First-principles data

| crystal | symmetry | method | ΔE_mix vs. R3m Zn2Hg2SSe3 and R3m Zn2Hg2TeSe3 [meV atom⁻¹] |
|---|---|---|---|
| monoclinic Zn4Hg4TeSSe6 | No. 6 | DFT-r2SCAN | 1.631 |